{"compound": "Ni3Zn3GaSb", "space_group": "Amm2", "system": "at 8 GPa", "method": "DFT (PBE)", "electronic density of states near the Fermi level (within about 0.2 eV) [states/eV per atom]": 0.379}
{"compound": "VSr2AlO6", "space_group": "P4/mmm", "method": "TPSS", "electronic density of states near the Fermi level (within about 0.2 eV) [states/eV per atom]": 0.089}
{"compound": "ZnCu3SSe3", "space_group": "Pm", "method": "DFT (PBE)", "electronic density of states near the Fermi level (within about 0.2 eV) [states/eV per atom]": 0.752}
{"compound": "RhAl", "space_group": "P3m1", "method": "DFT (PBE)", "electronic density of states near the Fermi level (within about 0.2 eV) [states/eV per atom]": 0.701, "avg. Fermi velocity v_F [10⁵ m/s]": 4.633}
{"compound": "HfRh3", "space_group": "Pm-3m", "system": "at 12 GPa", "method": "SCAN", "electronic density of states near the Fermi level (within about 0.2 eV) [states/eV per atom]": 0.714, "avg. Fermi velocity v_F [10⁵ m/s]": 5.021}
{"compound": "NbScSe4", "space_group": "P-6m2", "method": "DFT-LDA", "electronic density of states near the Fermi level (within about 0.2 eV) [states/eV per atom]": 1.026}
{"compound": "WTa", "space_group": "Cmmm", "system": "biaxially strained by +2.4% in the (001) plane, cell otherwise fixed", "method": "WC", "electronic density of states near the Fermi level (within about 0.2 eV) [states/eV per atom]": 0.752, "avg. Fermi velocity v_F [10⁵ m/s]": 6.344}
{"compound": "RuCoGeSi", "space_group": "P4mm", "method": "DFT (PBEsol)", "electronic density of states near the Fermi level (within about 0.2 eV) [states/eV per atom]": 0.714, "avg. Fermi velocity v_F [10⁵ m/s]": 2.397}
{"compound": "Mo2Nb2S5Se3", "system": "isolated sheet, biaxial strain ε_∥ = +2%", "method": "PW91", "electronic density of states near the Fermi level (within about 0.2 eV) [states/eV per atom]": 0.517}
{"compound": "Ni2PtTiSi4", "space_group": "Pm", "method": "DFT (PBE)", "remark": "doubtful: the average over energy may be far from the value at the Fermi level itself, and can even change the other way", "electronic density of states near the Fermi level (within about 0.2 eV) [states/eV per atom]": 0.579}
{"compound": "CoPd2NiGe4", "space_group": "Pm", "system": "-1.5% uniaxial strain along [001]", "method": "LAK", "electronic density of states near the Fermi level (within about 0.2 eV) [states/eV per atom]": 0.280}
{"compound": "HfTiSe4", "space_group": "P-3m1", "system": "+3% uniaxial strain along [11-20]", "method": "rev-vdW-DF2", "electronic density of states near the Fermi level (within about 0.2 eV) [states/eV per atom]": 0.217, "strain-induced change in total energy [meV per atom]": 6.240, "uniaxial stress (tension positive) [GPa]": 2.909}